First-principles data

Formula	Case	Functional	Remark	Result
aqueous cleavage of the B-O bond of B(OH)2-OSi(OH)3 (a cluster model of borosilicate glass) by water (helped by H2PO4⁻)	associative alternative to the lowest reaction path identified, at 1 M etchant with 3 more explicit waters	ωB97M-V/SMD//B3LYP-D4	this method missed its lab check	overall free-energy barrier ΔG‡ (25 °C, largest climb from the reactants or any earlier minimum) 33.5 kJ/mol
hydrolytic cleavage of the germanium–oxygen bond of the GeO<sub>2</sub> model compound GeCl<sub>2</sub>(OH)-OGeH<sub>3</sub> by H<sub>3</sub>O⁺ in aqueous acid	1 M etchant, 3 more waters treated explicitly, associative channel	PBE0-D3(BJ)/SMD//B3LYP-D4	this method missed its lab check	overall free-energy barrier ΔG‡ (25 °C, largest climb from the reactants or any earlier minimum) 58.3 kJ/mol; per-bond log10 TST rate (rate in s⁻¹) for 1 M etchant at T = 25 °C 2.6
aqueous cleavage of the Si-O bond of Si(CH2Cl)(OH)2-OSiH3 (a cluster model of a low-k film or a silane's monolayer) by water	3 additional explicit water molecules, pure water, associative mechanism	ωB97M-V/C-PCM//B3LYP-D4	this method missed its lab check	overall free-energy barrier ΔG‡ (25 °C, largest climb from the reactants or any earlier minimum) 97.2 kJ/mol; log₁₀(k<sub>TST</sub>/s⁻¹) per bond (pure H₂O, 25 °C) -4.2
aqueous cleavage of the Si-C bond of Si(OH)3-CH2Cl (a cluster model of a low-k film, as made or after a plasma) by OH⁻	1 M etchant, 3 more waters treated explicitly, associative channel	DLPNO-CCSD(T)/CBS//B3LYP-D4 plus ωB97M-V/SMD solvation	this method missed its lab check	overall free-energy barrier ΔG‡ (25 °C, largest climb from the reactants or any earlier minimum) 93.6 kJ/mol; per-bond log10 TST rate (rate in s⁻¹) for 1 M etchant at T = 25 °C -3.6
Si-N hydrolysis in Si(NH<sub>2</sub>)<sub>2</sub>(OH)-NHSiH<sub>3</sub> (SiN cluster model, aqueous, ethylenediamine-assisted)	1 M etchant, 3 more waters treated explicitly, associative channel	ωB97M-V/C-PCM//B3LYP-D4	this method missed its lab check; ωB97M-V's Si-N barriers are far below those from measured etch rates	overall free-energy barrier ΔG‡ (25 °C, largest climb from the reactants or any earlier minimum) 72.0 kJ/mol; per-bond log10 TST rate (rate in s⁻¹) for 1 M etchant at T = 25 °C 0.2
Si–O scission in SiO<sub>2</sub> by F⁻(aq) with NH<sub>4</sub>⁺(aq) (cluster model: Si(OH)F<sub>2</sub>-OSiH<sub>3</sub>)	associative mechanism, 3 additional explicit waters, preformed etchant complex at 1 mol/L	ωB97M-V/C-PCM//B3LYP-D4	this method missed its lab check	overall free-energy barrier ΔG‡ (25 °C, largest climb from the reactants or any earlier minimum) 68.2 kJ/mol; log10 of the reaction rate per bond in 1/s from the Eyring equation at 25 °C with the preassociated etchant complex at 1 M 0.8
cleavage of the Si–O bond by HF in water for the SiF<sub>3</sub>-OGe(OH)<sub>3</sub> cluster model of oxidized SiGe	associative alternative to the lowest reaction path identified, at 1 M etchant with 3 more explicit waters	r2SCAN-D4/SMD//B3LYP-D4	this method missed its lab check; the vibrations don't confirm a saddle	overall free-energy barrier ΔG‡ (25 °C, largest climb from the reactants or any earlier minimum) 30.7 kJ/mol
HF-induced splitting of In(OH)<sub>2</sub>(H<sub>2</sub>O)-NHIn(OH)<sub>2</sub>(H<sub>2</sub>O) (InN model cluster) at its In–N bond with H<sub>3</sub>O⁺ as co-reactant under aqueous conditions	3 additional explicit water molecules, 1 M preassociated etchant, incoming ligand binds to the metal first	r2SCAN-D4/SMD//B3LYP-D4	this method missed its lab check; the metal has fewer neighbors than in many solids, so may react far more easily than its film; the metal may hold too few waters; ωB97M-V's barriers on metals are below measured ones; forms with a further bridge, which can be much lower, were left out	overall free-energy barrier ΔG‡ (25 °C, largest climb from the reactants or any earlier minimum) 66.2 kJ/mol; log10 of the reaction rate per bond in 1/s from the Eyring equation at 25 °C with the preassociated etchant complex at 1 M 1.2
aqueous oxidation of the Si-Si bond of Si(OH)-Si under the dimer of a nine-atom cage cut from Si(100) and capped with H (a cluster model of silicon) by peracetic acid	concerted oxidation pathway, an alternative to the lowest one located, 3 additional explicit waters, etchant concentration 1 mol/L	ωB97M-V/C-PCM//B3LYP-D4	this method missed its lab check	overall free-energy barrier ΔG‡ (25 °C, largest climb from the reactants or any earlier minimum) 98.7 kJ/mol
aqueous reaction Si(NH<sub>2</sub>)<sub>3</sub>-NHSiH<sub>3</sub> + F⁻ (Si–N cleavage, SiN_x cluster model)	1 M etchant, 3 more waters treated explicitly, associative channel	PBE0-D3(BJ)/SMD//B3LYP-D4	this method missed its lab check; ωB97M-V's Si-N barriers are far below those from measured etch rates	overall free-energy barrier ΔG‡ (25 °C, largest climb from the reactants or any earlier minimum) 85.6 kJ/mol; per-bond log10 TST rate (rate in s⁻¹) for 1 M etchant at T = 25 °C -2.2
the aqueous cleavage of the Ga-N bond of [Ga(OH)3-NH2]⁻ (a cluster model of GaN in an alkali) by F⁻	3 further explicit waters, etchant at 1 mol/L, an alternative to the lowest path found, a path on which the metal first binds the new group	r2SCAN-D4/SMD//B3LYP-D4	this method missed its lab check; continuum solvation is poor at so high a charge; the metal has fewer neighbors than in many solids, so may react far more easily than its film; the metal may hold too few waters; ωB97M-V's barriers on metals are below measured ones	overall free-energy barrier ΔG‡ (25 °C, largest climb from the reactants or any earlier minimum) 41.9 kJ/mol
aqueous cleavage of the Si-O bond of Si(OSiH3)2(CH3)-OSiH3 (a cluster model of a low-k organosilicate) by HF with acetic acid	associative mechanism, 3 additional explicit waters, preformed etchant complex at 1 mol/L	r2SCAN-D4/SMD//B3LYP-D4	this method missed its lab check	overall free-energy barrier ΔG‡ (25 °C, largest climb from the reactants or any earlier minimum) 66.4 kJ/mol; log10 of the reaction rate per bond in 1/s from the Eyring equation at 25 °C with the preassociated etchant complex at 1 M 1.2
aqueous-phase Si–N bond scission by F⁻/NH<sub>4</sub>⁺ in the SiN_x model cluster Si(OH)<sub>3</sub>-NHSiH<sub>3</sub>	associative mechanism, 3 additional explicit waters, preformed etchant complex at 1 mol/L	r2SCAN-D4/SMD//B3LYP-D4	this method missed its lab check; ωB97M-V's Si-N barriers are far below those from measured etch rates	overall free-energy barrier ΔG‡ (25 °C, largest climb from the reactants or any earlier minimum) 34.6 kJ/mol; log10 of the reaction rate per bond in 1/s from the Eyring equation at 25 °C with the preassociated etchant complex at 1 M 6.7
the aqueous cleavage of the Si-F bond of Si(OSiH3)3-F (a cluster model of fluorinated SiO2) by water (helped by NH4⁺)	3 further explicit waters, etchant at 1 mol/L, an alternative to the lowest path found, associative path	r2SCAN-D4/SMD//B3LYP-D4	this method missed its lab check	overall free-energy barrier ΔG‡ (25 °C, largest climb from the reactants or any earlier minimum) 76.4 kJ/mol
the aqueous cleavage of the Si-N bond of Si(NHSiH3)2(OH)-NHSiH3 (a cluster model of silicon nitride) by HF2⁻	3 further explicit waters, etchant at 1 mol/L, an alternative to the lowest path found, associative path	LC-ωPBE-D3(BJ)/SMD//B3LYP-D4	this method missed its lab check; ωB97M-V's Si-N barriers are far below those from measured etch rates	overall free-energy barrier ΔG‡ (25 °C, largest climb from the reactants or any earlier minimum) 68.6 kJ/mol
aqueous Si-Si cleavage reaction between H<sub>3</sub>PO<sub>4</sub> and the Si(OH)<sub>3</sub>-SiH<sub>3</sub> cluster model of silicon	1 M etchant, 3 more waters treated explicitly, associative channel	ωB97M-V/SMD//B3LYP-D4	this method missed its lab check	overall free-energy barrier ΔG‡ (25 °C, largest climb from the reactants or any earlier minimum) 97.9 kJ/mol; per-bond log10 TST rate (rate in s⁻¹) for 1 M etchant at T = 25 °C -4.4; log k<sub>2</sub> (Eyring, per bond, k<sub>2</sub> in M⁻¹ s⁻¹, 25 °C, infinite dilution) -4.4
aqueous-phase scission of the silicon–tin bond in SiH<sub>3</sub>-SnH<sub>3</sub> (a molecular model for SiGeSn) by the OH⁻ ion	microsolvated by 3 extra waters, 1 mol/L etchant, direct reaction without forming an adduct, not the most favorable path found	PBE0-D3(BJ)/SMD//B3LYP-D4	this method missed its lab check; a structure keeps a stray imaginary mode	overall free-energy barrier ΔG‡ (25 °C, largest climb from the reactants or any earlier minimum) 57.9 kJ/mol
acetic acid attack in water that cleaves the Ga–N bond of a Ga(OH)<sub>2</sub>(H<sub>2</sub>O)-NHGa(OH)<sub>2</sub>(H<sub>2</sub>O) cluster used to model GaN	3 additional explicit H₂O, etchant at 1 mol L⁻¹, path starting with binding of the new group at the metal center	ωB97M-V/C-PCM//B3LYP-D4	this method missed its lab check; the metal has fewer neighbors than in many solids, so may react far more easily than its film; the metal may hold too few waters; ωB97M-V's barriers on metals are below measured ones; forms with a further bridge, which can be much lower, were left out	overall free-energy barrier ΔG‡ (25 °C, largest climb from the reactants or any earlier minimum) 30.1 kJ/mol; per-bond log10 TST rate (rate in s⁻¹) for 1 M etchant at T = 25 °C 7.5
the aqueous cleavage of the Si-Si bond of SiH-Si under the dimer of a nine-atom cage cut from Si(100) and capped with H (a cluster model of silicon) by water	3 further explicit waters, in pure water, direct path with no adduct	PBE0-D3(BJ)/SMD//B3LYP-D4	this method missed its lab check	overall free-energy barrier ΔG‡ (25 °C, largest climb from the reactants or any earlier minimum) 127.3 kJ/mol; log₁₀(k<sub>TST</sub>/s⁻¹) per bond (pure H₂O, 25 °C) -9.5
Si–O bond cleavage in the silicon oxynitride cluster model Si(NHSiH<sub>3</sub>)(OSiH<sub>3</sub>)(OH)-OSiH<sub>3</sub> by F⁻ in aqueous solution	1 M etchant, 3 more waters treated explicitly, associative channel	PBE0-D3(BJ)/SMD//B3LYP-D4	this method missed its lab check	overall free-energy barrier ΔG‡ (25 °C, largest climb from the reactants or any earlier minimum) 70.3 kJ/mol; per-bond log10 TST rate (rate in s⁻¹) for 1 M etchant at T = 25 °C 0.5
OH⁻-induced Si–Si cleavage of SiH(SiH<sub>3</sub>)F-SiH<sub>3</sub> in water (cluster model for Si)	1 M etchant, 3 more waters treated explicitly, associative channel	ωB97M-V/C-PCM//B3LYP-D4	this method missed its lab check; rough, as its top isn't a saddle	overall free-energy barrier ΔG‡ (25 °C, largest climb from the reactants or any earlier minimum) 36.3 kJ/mol; per-bond log10 TST rate (rate in s⁻¹) for 1 M etchant at T = 25 °C 6.4
Si-N bond breaking by H2O (aqueous, Si3N4 cluster model Si(OH)<sub>3</sub>-NH<sub>2</sub>)	1 further explicit water, in pure water, associative path	r2SCAN-D4/SMD//B3LYP-D4	this method missed its lab check; ωB97M-V's Si-N barriers are far below those from measured etch rates	overall free-energy barrier ΔG‡ (25 °C, largest climb from the reactants or any earlier minimum) 47.7 kJ/mol; log₁₀(k<sub>TST</sub>/s⁻¹) per bond (pure H₂O, 25 °C) 4.4
the aqueous cleavage of the Si-O bond of Si(OH)3-OAl(OH)2(H2O) (a cluster model of a silicate of Al) by acid hydrolysis with H3O⁺	3 further explicit waters, etchant at 1 mol/L, an alternative to the lowest path found, associative path	ωB97M-V/C-PCM//B3LYP-D4	this method missed its lab check; the metal has fewer neighbors than in many solids, so may react far more easily than its film; the metal may hold too few waters; forms with a further bridge, which can be much lower, were left out	overall free-energy barrier ΔG‡ (25 °C, largest climb from the reactants or any earlier minimum) 83.9 kJ/mol
the aqueous cleavage of the Si-O bond of Si(OH)2F-OSiH3 (a cluster model of SiO2) by water (helped by ethylenediamine)	3 further explicit waters, etchant at 1 mol/L, associative path	PBE0-D3(BJ)/SMD//B3LYP-D4	this method missed its lab check	overall free-energy barrier ΔG‡ (25 °C, largest climb from the reactants or any earlier minimum) 48.4 kJ/mol; per-bond log10 TST rate (rate in s⁻¹) for 1 M etchant at T = 25 °C 4.3
the aqueous cleavage of the Si-O bond of Si(OH)2F-OSiH3 (a cluster model of SiO2) by H2O2 (keeping its O-O bond)	3 further explicit waters, etchant at 1 mol/L, associative path	ωB97M-V/SMD//B3LYP-D4	this method missed its lab check	overall free-energy barrier ΔG‡ (25 °C, largest climb from the reactants or any earlier minimum) 77.6 kJ/mol; per-bond log10 TST rate (rate in s⁻¹) for 1 M etchant at T = 25 °C -0.8; log k<sub>2</sub> (Eyring, per bond, k<sub>2</sub> in M⁻¹ s⁻¹, 25 °C, infinite dilution) -0.8
aqueous cleavage of the Si-Si bond of SiH-Si across the dimer of a nine-atom cage cut from Si(100) and capped with H (a cluster model of silicon) by F⁻	1 M etchant, 3 more waters treated explicitly, associative channel	PBE0-D3(BJ)/SMD//B3LYP-D4	this method missed its lab check	overall free-energy barrier ΔG‡ (25 °C, largest climb from the reactants or any earlier minimum) 92.4 kJ/mol; per-bond log10 TST rate (rate in s⁻¹) for 1 M etchant at T = 25 °C -3.4
aqueous reaction between HF and GeH<sub>3</sub>-H that breaks the Ge–H bond	3 additional explicit water molecules, 1 M etchant, direct pathway without adduct formation	DLPNO-CCSD(T)/CBS//B3LYP-D4 plus ωB97M-V/SMD solvation	this method missed its lab check; ωB97M-V's barriers for Ge and SiGe are far above those from measured etch rates	overall free-energy barrier ΔG‡ (25 °C, largest climb from the reactants or any earlier minimum) 161.9 kJ/mol; per-bond log10 TST rate (rate in s⁻¹) for 1 M etchant at T = 25 °C -15.6
aqueous-phase scission of the silicon–oxygen bond in Si(OH)<sub>3</sub>-OSiH<sub>3</sub> (a molecular model for SiO<sub>2</sub>) by the HF<sub>2</sub>⁻ ion	associative alternative to the lowest reaction path identified, at 1 M etchant with 2 more explicit waters	r2SCAN-D4/SMD//B3LYP-D4	this method missed its lab check	overall free-energy barrier ΔG‡ (25 °C, largest climb from the reactants or any earlier minimum) 46.7 kJ/mol
aqueous cleavage of the Si-N bond of Si(OSi(OH)3)(OH)2-NHSiH3 (a cluster model of nitride with silica on it) by H3PO4	1 M etchant, 3 more waters treated explicitly, associative channel	r2SCAN-D4/SMD//B3LYP-D4	this method missed its lab check; ωB97M-V's Si-N barriers are far below those from measured etch rates	overall free-energy barrier ΔG‡ (25 °C, largest climb from the reactants or any earlier minimum) 19.8 kJ/mol; per-bond log10 TST rate (rate in s⁻¹) for 1 M etchant at T = 25 °C 9.3
Si–N bond cleavage in the silicon oxynitride cluster model Si(NHSiH<sub>3</sub>)(OSiH<sub>3</sub>)(OH)-NHSiH<sub>3</sub> by F⁻ in aqueous solution	1 M etchant, 3 more waters treated explicitly, associative channel	ωB97M-V/SMD//B3LYP-D4	this method missed its lab check; ωB97M-V's Si-N barriers are far below those from measured etch rates	overall free-energy barrier ΔG‡ (25 °C, largest climb from the reactants or any earlier minimum) 67.2 kJ/mol; per-bond log10 TST rate (rate in s⁻¹) for 1 M etchant at T = 25 °C 1.0; log k<sub>2</sub> (Eyring, per bond, k<sub>2</sub> in M⁻¹ s⁻¹, 25 °C, infinite dilution) 1.0
wet-etch step in which HF in water breaks the Si-O bond of the SiO<sub>2</sub> cluster model SiF<sub>3</sub>-OSiH<sub>3</sub>	1 M etchant, 3 more waters treated explicitly, associative channel	r2SCAN-D4/SMD//B3LYP-D4	this method missed its lab check	overall free-energy barrier ΔG‡ (25 °C, largest climb from the reactants or any earlier minimum) 28.6 kJ/mol; per-bond log10 TST rate (rate in s⁻¹) for 1 M etchant at T = 25 °C 7.8
H<sub>3</sub>PO<sub>4</sub>-facilitated splitting of the Si(OH)<sub>3</sub>-OB(OH)<sub>2</sub> cluster (borosilicate glass model) at its Si-O linkage by a water molecule in aqueous medium	1 M etchant, 3 more waters treated explicitly, associative channel	PBE0-D3(BJ)/SMD//B3LYP-D4	this method missed its lab check	overall free-energy barrier ΔG‡ (25 °C, largest climb from the reactants or any earlier minimum) 67.8 kJ/mol; per-bond log10 TST rate (rate in s⁻¹) for 1 M etchant at T = 25 °C 0.9